DFT results

Task: estimate the ωB97X-D3(BJ) result for the reactant complex of the gas-phase reaction Mo(N(CH3)2)4 + HOSiH2OSiH2OH → Mo(OSiH2OSiH2OH)(N(CH3)2)3 + HN(CH3)2 (singlet; second reactant: a molecular model of a pair of neighbouring silanols; surface modeled: silica).
Answer: ΔS with respect to the free reactants at 298 K and 1 bar -198.4 J/(mol K) and Hirshfeld charge of the first reactant fragment 0.25 e

Task: estimate the RPBE at r²SCAN's lattice result for the vacancy–F complex (V_C–F_C) in 4H-CSi (4H polytype, charge +1, Cs symmetry, atom: the defect's F, with 1 Si as neighbours).
Answer: Einstein frequency along the stiffest axis (all other atoms fixed) 556 1/cm

Q: What does ωB97M-V/C-PCM//B3LYP-D4 give for the SiH2(GeH3)-H + H2O2 reaction (aqueous Si-H oxidation, cluster model of SiGe) (3 extra explicit H2O, [etchant] = 1 M, multistep oxidation pathway) (remark: this method missed its lab check)?
A: The Gibbs energy of activation at 25 °C taken as the largest increase from the reactants or any preceding minimum is 139.3 kJ mol⁻¹ and the log10 of the pseudo-first-order Eyring rate constant per bond in s⁻¹ at 25 °C and 1 mol/L etchant is -11.6.

Task: estimate the r²SCAN+rVV10 result for tricarbonyl(cycloheptatriene)molybdenum adsorbed on a full inhibitor layer of bis(dimethylamino)dimethylsilane (bound by SiMe2(NMe2)2 + H* → SiC4H12N* + C2H7N; 2.1 per nm²), less one molecule per cell, on a-SiO2 with a surface OH coverage of 4.1 per nm² (surface cell area 1.45 nm²) (remark: not checked against measurements; one patch of a glass that a learned potential made; the reference layer relaxed to a lower form; the slab has a lower form).
Answer: E_ads of the molecule (negative = bound) -0.80 eV

Q: What does PBE0-D3(BJ)//ωB97X-D3(BJ) give for ZnCl⁺ formation from gas-phase ZnClBr (e⁻ + ZnClBr → ZnCl⁺ + Br + 2e⁻) (remark: not checked against measurements)?
A: The 0 K thermochemical limit for the reaction is 12.79 eV.

Q: What does hybrid DFT (HSE06) give for In- and Nb-codoped o-HfO2 (Pca2₁), In at 6.25% and Nb at 6.25% of the cation sublattice (zero stress, single Hf28In2Nb2O64 SQS, single domain, axis 1 ∥ long axis, axis 3 ∥ P (fluorite reference)) (remark: not checked against measurements)?
A: The piezoelectric coefficient e33 is -1.38 C/m2, the piezoelectric coefficient e31 is -2.35 C/m2, the piezoelectric coefficient e32 is -1.51 C/m2, the piezoelectric coefficient e15 is -0.37 C/m2 and the piezoelectric coefficient e24 is 0.57 C/m2.

Q: What does LAK on r²SCAN geometries give for an In atom (neighbours O at 2.19, 2.20, 2.21, 2.21, 2.23 and 2.29 Å; nearest metal Zn at 3.25 Å; 3.28 Å from the defect) at interstitial H (charge 0; as H on metal; nearest metals Zn at 1.8 Å, Zn at 1.9 Å, In at 2.0 Å, Zn at 2.4 Å and Ga at 3.2 Å) in amorphous In-Ga-Zn oxide (In:Ga:Zn = 2:1:1) (remark: a learned potential made the glass; the isotropic part lacks core polarization; this form is never the stable one in HSE06)?
A: The isotropic hyperfine constant A_iso of ¹¹⁵In is -41.7 MHz, the smallest-magnitude principal value of the ¹¹⁵In hyperfine tensor is -41.0 MHz, the ¹¹⁵In HFCC (intermediate-magnitude principal component) is -41.6 MHz and the ¹¹⁵In A-tensor principal value (largest by absolute value) is -42.5 MHz.

Q: What does LAK with a full core hole on r²SCAN geometries give for an O atom (of a hydroxyl; neighbours Zn at 2.05 Å (which has 4 O), In at 2.10 Å (5 O), Zn at 2.10 Å (4 O); H at 1.042 Å; 1.04 Å from the defect) at interstitial H (charge +1; as a hydroxyl; nearest metals Zn at 2.5 Å, In at 2.6 Å, Ga at 2.6 Å, Zn at 2.6 Å and Zn at 2.8 Å) in a-InGaZnO4 at a low density of 4.75 g/cm³ (remark: such values missed their lab check; a learned potential made the glass; includes a lasting rearrangement of the glass)?
A: The O K-edge onset energy relative to that of the same atom in the defect-free cell is 1.22 eV and the O K-edge XAS spectral centroid relative to that of the same atom in the absence of the defect is 1.21 eV.

Q: What does a mean-field microkinetic model on RPBE//rev-vdW-DF2 (worse than guessing on published processes) give for the thermal ALD cycle Ni(PF3)4 → purge → SiCl4 → purge → H2 → purge for NiSi2 on the Si-terminated (111) surface of NiSi2 (doses: 10 Pa for 2 s then 100 Pa for 10 s then 100 Pa for 10 s, with 5 s purges) (remark: this model missed its lab check; no growth of NiSi2; that may be false, as this functional puts deposition too far uphill)?
A: The net Ni growth per cycle at 100 °C is 0.00 atoms/nm², the net Si growth per cycle at 100 °C is 0.00 atoms/nm², the net Ni growth per cycle at 200 °C is 0.00 atoms/nm², the net Si growth per cycle at 200 °C is 0.00 atoms/nm², the net Ni growth per cycle at 300 °C is 0.00 atoms/nm² and the net Si growth per cycle at 300 °C is 0.00 atoms/nm².

Q: What does one-shot HSE06 on r²SCAN+rVV10 orbitals and geometries give for a T-phase (P42/nmc) Hf0.5Zr0.5O2 (110) film with 6 layers of metal ions and vacuum on both sides (indices defined for lattice constants 3.6, 3.6, 5.2 Å, hafnium and zirconium occupying alternate planes, nothing adsorbed) (remark: not checked against measurements; it may have no barrier to the lower form; only metastable; the k-mesh can miss a band edge)?
A: The mean electron affinity χ of the two faces, referenced to the bulk conduction band minimum is 2.84 eV.

Q: What does HSE06 on r²SCAN geometries give for an O atom (bonded to 2 Ga; to 2 Ga and 1 Zn without the defect; 3.57 Å from the defect) at interstitial H (charge -1; as a hydroxyl; nearest metals Ga at 2.3 Å, Zn at 2.5 Å, Zn at 2.8 Å, Zn at 2.9 Å and Zn at 3.0 Å) in amorphous Ga-Zn oxide (Ga:Zn = 1:1) (remark: such values missed their lab check; a learned potential made the glass; metals trap two of the electrons, and in HSE06 such forms are almost never as stable as charge +1; includes a lasting rearrangement of the glass)?
A: The NQCC C_Q for ¹⁷O is 4.60 MHz.

Task: estimate the G₀W₀@r²SCAN + r²SCAN relaxation energies result for the F interstitial in sinoite (N2OSi2) (remark: a lower state may be missing; the host's gap may be too narrow; not converged with the cell's size; not checked against measurements).
Answer: charge-state transition level (+1/0) referenced to the VBM 1.47 eV and charge-state transition level (0/−1) referenced to the VBM 1.25 eV